Simulation summary

K substituting for In in IGZO (ZnInGaO4) in No. 160 was studied in DFT-HSE06 (remark: may be too deep; the host's gap may be too narrow), where its (−1/0) defect level above the top of the valence band equals 0.21 eV, its (−1/0) defect level below the bottom of the conduction band equals 2.83 eV, its (−2/−1) defect level above the top of the valence band equals 0.99 eV and its (−2/−1) defect level below the bottom of the conduction band equals 2.05 eV.

An interstitial Mo atom in ordered Sc0.125Al0.875N in No. 8 (alloy with an ordered atomic arrangement) was studied in DD-RSH-CAM (remark: a lower state may be missing; less sure for a partly filled d or f shell; an unsure finite-size correction; this method missed its lab check), where its (+3/+5) defect level above the top of the valence band equals 1.35 eV and its (+3/+5) defect level below the bottom of the conduction band equals 4.66 eV.

Ni adsorbed on free-standing monolayer 1T-HfS2 was studied in rev-vdW-DF2 (remark: its spin or shape changed in this method; such values missed their lab check), where its (+1/+2) defect level above the top of the valence band equals -0.35 eV, its (+1/+2) defect level below the bottom of the conduction band equals 1.57 eV and its ε(+2/+1) vs. vacuum equals -6.86 eV.

Mo substituting for In in ordered In0.125Al0.875N in No. 8 (alloy with an ordered atomic arrangement) was studied in G0W0 from r2SCAN + r2SCAN relaxation energies (remark: less sure for a partly filled d or f shell; an unsure finite-size correction; the host's gap may be too narrow; not converged with the cell's size; not checked against measurements), where its (+2/+3) defect level above the top of the valence band equals 1.29 eV.

An interstitial Ar atom in hexagonal lanthanum(III) oxide in No. 164 was studied in DD-RSH-CAM (remark: the carriers may be the host's own; a lower state may be missing; the guest may have taken a host atom's site; r2SCAN misplaces the host's 4f levels; the host's gap may be too wide; this method missed its lab check), where its (0/+2) defect level above the top of the valence band equals 2.16 eV and its (0/+2) defect level below the bottom of the conduction band equals 4.12 eV.

An interstitial As atom in zinc-blende indium(III) phosphide in No. 216 was studied in DFT-HSE06 (remark: a lower state may be missing; the guest may have taken a host atom's site; this method missed its lab check), where its (0/+1) defect level above the top of the valence band equals 0.80 eV and its (0/+1) defect level below the bottom of the conduction band equals 0.61 eV.

the N_O defect in a-In-Zn-O (In/Zn = 1/2) (4-fold O site, pre-defect distances 1.95/2.03 Å to Zn and 2.12/2.51 Å to In) was studied in DFT-HSE06 (remark: a learned potential made the glass; not checked against measurements, and a related check on crystals missed; one site in one model; includes a lasting rearrangement of the glass), where its (−1/+1) defect level above the top of the valence band equals 1.75 eV.

Within DFT-HSE06, Zn at a substitutional site next to an interstitial H atom in diamond cubic elemental silicon in No. 227 (total magnetic moment 1 μB for q = 0 and 0 μB for q = -1) is found to have a (−1/0) defect level above the top of the valence band of 0.27 eV and a (−1/0) defect level below the bottom of the conduction band of 0.87 eV.

C substituting for Ba in rhombohedral barium titanium oxide was studied in DFT-HSE06 (remark: not converged with the cell's size; the host's gap is unsure), where its (+1/+2) defect level above the top of the valence band equals 3.45 eV, its (+1/+2) defect level below the bottom of the conduction band equals 0.84 eV, its (0/+1) defect level above the top of the valence band equals 3.89 eV and its (0/+1) defect level below the bottom of the conduction band equals 0.40 eV.

Within DFT-HSE06, Mo at a substitutional site in carbon (C) in No. 227 (remark: not converged with the cell's size; less sure for a partly filled d or f shell; the host's gap may be too narrow) is found to have a (−1/0) defect level above the top of the valence band of 4.01 eV and a (−1/0) defect level below the bottom of the conduction band of 1.29 eV.

Sr substituting for Hf in monoclinic hafnium dioxide (overall spin moment 0 μB when the defect charge is 0, 1 μB when it is -1, metastable arrangement when it is 0) was studied in DFT-HSE06 (remark: one charge is never the lowest (negative U)), where its (−1/0) defect level above the top of the valence band equals 1.17 eV and its (−1/0) defect level below the bottom of the conduction band equals 4.55 eV.

Ni on Al's site in AlSb in F-43m was studied in DFT-HSE06 (remark: spin-orbit coupling matters here, and is left out; may be too deep; less sure for a partly filled d or f shell; this method missed its lab check), where its (−1/0) defect level above the top of the valence band equals 0.38 eV, its (−1/0) defect level below the bottom of the conduction band equals 1.37 eV, its (−2/−1) defect level above the top of the valence band equals 1.20 eV and its (−2/−1) defect level below the bottom of the conduction band equals 0.56 eV.